Calculated properties

crystal, space group, case, observed, method, remark, result
CdMoN2, P6_3mc, -, -, DFT (r2SCAN), -, enthalpy of formation -0.19 eV atom⁻¹
ordered Ba0.5Ca0.5Se, R-3m, -, -, PET-OMAD-S (machine-learned potential), -, volume 30.0 Å³/atom
TiCu2Sn, P4/mmm, on the lattice of TiCu2Ge, -, vdW-DF-cx, -, density of states N(E) averaged over approximately EF ± 0.2 eV 0.646 states/eV per atom; average band velocity magnitude at EF 3.426 10⁵ m/s
La3N2S, P-3m1, -, -, DFT (PBEsol), -, density of states N(E) averaged over approximately EF ± 0.2 eV 0.242 states/eV per atom; polycrystalline shear modulus in the Voigt-Reuss-Hill approximation 58.11 GPa; polycrystalline Young's modulus (Hill) 149.1 GPa; stiffness matrix element C11 183.4 GPa; stiffness matrix element C12 75.72 GPa; stiffness matrix element C13 80.91 GPa
Mg3Sc2O6, R3m, -, -, DFT (r2SCAN), -, enthalpy of formation -3.25 eV atom⁻¹
Hf2TaC2N, I4mm, -, -, DFT (r2SCAN), -, volume 11.7 Å³/atom
Ta3Mo3Al2C4, P3m1, -, -, hybrid DFT (HSE06), -, calculated E_gap 0.00 eV
Ag2HgSnS4, I-42m, "+1% uniaxial deformation along [001], cell otherwise fixed", -, DFT (PBEsol), without LO-TO splitting, highest Γ-point phonon frequency 323 1/cm
Ta2NbCN2, Pm, -, -, HSE03+SOC, -, density of states N(E) averaged over approximately EF ± 0.2 eV 0.183 states/eV per atom
In4GaAs2Sb3, R3m, -, -, DFT (r2SCAN), -, volume 31.2 Å³/atom
MgCd2Sn, P4/mmm, constrained to the MgAg2Sn lattice, -, MS1, -, density of states N(E) averaged over approximately EF ± 0.2 eV 0.328 states/eV per atom; average band velocity magnitude at EF 12.49 10⁵ m/s
NbIrTiAl, F-43m, -, -, DFT (r2SCAN), not the ground state, density of states N(E) averaged over approximately EF ± 0.2 eV 0.318 states/eV per atom; average band velocity magnitude at EF 2.607 10⁵ m/s; spin polarisation in the vicinity of the Fermi level -1.54 %; maximum spin magnetic moment on a single atom 1.725 μB
cubic LiZnSb, -, -, -, PET-OMAD-S (machine-learned potential), -, polycrystalline shear modulus in the Voigt-Reuss-Hill approximation 25.24 GPa; polycrystalline Young's modulus (Hill) 65.15 GPa; stiffness matrix element C11 76.09 GPa; stiffness matrix element C12 39.66 GPa; stiffness matrix element C44 31.41 GPa; Voigt-Reuss-Hill Poisson ratio ν_VRH 0.290
CsY2TlSe4, P-6m2, "+1% uniaxial deformation along [0001], cell otherwise fixed", -, DFT (PBEsol), -, calculated E_gap 1.41 eV
HP-Bi2O3, P31c, -, "Bi2O3 (α (bismite), P21/c): density 9.371 g/cm³ (298 K, X-ray density)", DFT (r2SCAN), -, lattice constant a 7.803 angstrom; unit cell dimension c 6.086 angstrom; mass density 9.643 g/cm^3; average nearest-neighbor distance ⟨dNN⟩ 2.122 angstrom; min. O–1NN distance 2.117 angstrom; longest O bond length in the first coordination shell 2.413 angstrom
SrAgBi, I4_1md, -, -, DFT (PBEsol), -, enthalpy of formation -0.54 eV atom⁻¹
RuNiSi2, P4mm, -, -, BLYP, -, calculated E_gap 0.00 eV
LiIrSe2, P-3m1, -, -, GAM, -, bulk modulus B 54 GPa
α-Hf, -, under biaxial strain of -0.5% in the (10-10) plane, -, optB88-vdW, -, density of states N(E) averaged over approximately EF ± 0.2 eV 0.812 states/eV per atom; average band velocity magnitude at EF 3.925 10⁵ m/s; strain energy Es 0.861 meV/atom; ⟨σ∥⟩ (tension positive) -1.149 GPa
CdZrN2, R-3m, -, -, DFT (PBEsol), -, calculated lowest direct bandgap 2.219 eV
TaRh3, P6_3/mmc, -, -, hybrid DFT (HSE06), -, density of states N(E) averaged over approximately EF ± 0.2 eV 0.485 states/eV per atom
NbNi2Mg, P4/mmm, constrained to the NbNi2In lattice, -, DFT (LDA), -, density of states N(E) averaged over approximately EF ± 0.2 eV 0.647 states/eV per atom; average band velocity magnitude at EF 3.436 10⁵ m/s
Na2HPS4, Cm, -, -, SevenNet-l3i5 (machine-learned potential), doubtful: it relaxed to a cell whose proportions differ from the given one's by over 8%, bulk modulus B 11 GPa
YHfB4, P6/mmm, -, -, DFT (r2SCAN), doubtful: two programs disagree under PBEsol, ρph(300 K) along c 10.19 uOhm cm
BaSrAlGe, Amm2, -, -, PET-OMat-S (machine-learned potential), -, polycrystalline shear modulus in the Voigt-Reuss-Hill approximation 17.98 GPa; polycrystalline Young's modulus (Hill) 43.81 GPa; Voigt-Reuss-Hill Poisson ratio ν_VRH 0.218; longitudinal wave velocity of the polycrystalline aggregate 3.532 km/s; S-wave velocity of the polycrystalline material 2.121 km/s; ΘD (elastic) 216.2 K
ordered Zn0.5Hg0.5S, Pmn2_1, under biaxial strain of +1.5% in the (001) plane, -, PET-OMAD-S (machine-learned potential), -, strain energy Es 2.618 meV/atom; ⟨σ∥⟩ (tension positive) 1.276 GPa
SnPbScI7, Cm, -, -, rev-vdW-DF2, -, volume 39.7 Å³/atom
Ga4NPAs2, Amm2, -, -, hybrid DFT (HSE06), -, enthalpy of formation -0.26 eV atom⁻¹
NbCoNiAl, F-43m, 1.5 GPa, -, optB86b-vdW, -, density of states N(E) averaged over approximately EF ± 0.2 eV 1.009 states/eV per atom; average band velocity magnitude at EF 2.102 10⁵ m/s; spin polarisation in the vicinity of the Fermi level -21.76 %; maximum spin magnetic moment on a single atom 0.486 μB
In4Al2As3Bi3, P3m1, -, -, HISS+SOC, doubtful: so small a gap may close between the k-points, calculated E_gap 0.06 eV
KNa2POS3, Cm, -, -, DFT (PBEsol), without LO-TO splitting, highest Γ-point phonon frequency 1001 1/cm
LaFe2Al, R-3m, -, -, DFT (r2SCAN), -, lowest optical phonon frequency at Γ (imaginary shown as negative) 98.96 1/cm